DFT results

Calculations on trigonal Ni$_{2}$NBr [P3m1] (pressurized to 15 GPa) with PBEsol yield a computed bandgap of 0.00 eV.
Calculations on orthorhombic Ba$_{2}$PbSb$_{2}$ [Cmc2$_{1}$] with PBE0@PBE yield a computed bandgap of 1.00 eV.